Simulation summary

According to rev-vdW-DF2, Sn2Pd4MgSr in R-3m has a theoretical band gap of 0.00 eV.
At the HSE06 level, MgAs2 in Pna21 shows a theoretical band gap of 1.81 eV.
At the HSE06 level, the AuScSi(11-20) surface in P-6m2 (4.2 Å film) shows a theoretical band gap of 0.00 eV.
According to LAK, Cu3Na3P2Se4S4 in P1 has a theoretical band gap of 1.89 eV.
At the HSE06 level, the AlCo6Fe5(001) surface in Immm (6.0 Å film) shows a theoretical band gap of 0.00 eV.
At the PBEsol level, Sn8Pt5Pd in P2/m shows a theoretical band gap of 0.00 eV.
At the PBEsol level, the ZnCuIr2(110) surface in P4mm (3.8 Å film) shows a theoretical band gap of 0.00 eV.
According to HSE06, the (110) surface of Ba3Ga2 in C2/c (12.3 Å film) has a theoretical band gap of 0.00 eV.